Computed values

near-interface O vacancy in HfO2/Si(001), amorphous HfO2 side, 3.8 Å from Si/HfO2 interface 1 at the upper Si(001) face, site coordinated to 4 Hf by r²SCAN (remark: one site in one model; one charge is only metastable; not converged with the cell's size; a lower structure may be missing; the same calculation in HSE06 missed its lab check) → thermodynamic transition level ε(+2/+1) relative to the Si valence band maximum 1.72 eV, thermodynamic transition level ε(+2/0) relative to the Si valence band maximum 1.65 eV
Si vacancy with added H near the interface of SiO2 on Si(001) (model 3), distance from interface 1 into the Si: 3.4 Å by TASK (remark: one site in one model; one charge is only metastable; the same calculation in HSE06 missed its lab check) → thermodynamic transition level ε(+1/0) relative to the Si valence band maximum -0.14 eV
near-interface O vacancy in Al2O3/Si(001), amorphous Al2O3 side, 4.3 Å from Si/Al2O3 interface 1 at the upper Si(001) face, site coordinated to 3 Al by HISS (remark: one site in one model; a metastable level in HSE06; includes a wider rearrangement of the stack; an unsure charge correction; the same calculation in HSE06 missed its lab check) → thermodynamic transition level ε(+1/0) relative to the Si valence band maximum 1.28 eV
near-interface O vacancy in Si4O5N2/Si(001), z = 2.8 Å into a-Si4O5N2 (z = 0 at interface 1), bonding neighbors: 2 Si by r²SCAN (remark: one site in one model; one charge is only metastable; includes a wider rearrangement of the stack; not converged with the cell's size; the same calculation in HSE06 missed its lab check) → thermodynamic transition level ε(+2/0) relative to the Si valence band maximum -0.85 eV, thermodynamic transition level ε(+1/0) relative to the Si valence band maximum -1.02 eV
near-interface trivalent silicon (two Si back bonds, one O back bond), HfO2/SiO2 bilayer on Si(001), distance from interface 1 0.6 Å, within Si, upper (001) face adjoining SiO2 by HSE (remark: one site in one model; this method failed its lab check) → thermodynamic transition level ε(+1/0) relative to the Si valence band maximum 0.40 eV
O vacancy near the interface of Hf0.5Zr0.5O2 on SiO2 on Si(001), 1.8 Å into the amorphous Hf0.5Zr0.5O2 from interface 3, the second interface of SiO2 with Hf0.5Zr0.5O2, at a site bonded to 1 Hf + 1 Si by HSE (remark: one site in one model; one charge is only metastable; not converged with the cell's size; this method missed its lab check) → thermodynamic transition level ε(+1/0) relative to the Si valence band maximum -1.80 eV, E_CBM(Si) − ε(+1/0) 2.92 eV, Et − Ev (+1/0), a-Hf0.5Zr0.5O2 1.47 eV, trap depth below the conduction band of amorphous Hf0.5Zr0.5O2, +1/0 transition 3.84 eV, Et − Ev (+1/0), a-SiO2 2.06 eV, trap depth below the conduction band of amorphous SiO2, +1/0 transition 5.41 eV
near-interface N vacancy in Si3N4/Si(111), z = 2.2 Å into a-Si3N4 (z = 0 at interface 2), bonding neighbors: 3 Si by HSE (remark: one site in one model; one charge is only metastable; this method missed its lab check) → thermodynamic transition level ε(0/-1) relative to the Si valence band maximum -0.42 eV, E_CBM(Si) − ε(0/-1) 1.54 eV, Et − Ev (0/-1), a-Si3N4 0.91 eV, trap depth below the conduction band of amorphous Si3N4, 0/-1 transition 3.54 eV
trivalent Si center back-bonded to two N atoms and one O atom near the Si(001)/Si2N2O interface, at a depth of 3.5 Å in amorphous Si2N2O from interface 1 by TASK (remark: one site in one model; one charge is only metastable; the same calculation in HSE06 missed its lab check) → thermodynamic transition level ε(+1/0) relative to the Si valence band maximum -0.82 eV, thermodynamic transition level ε(0/-1) relative to the Si valence band maximum 1.37 eV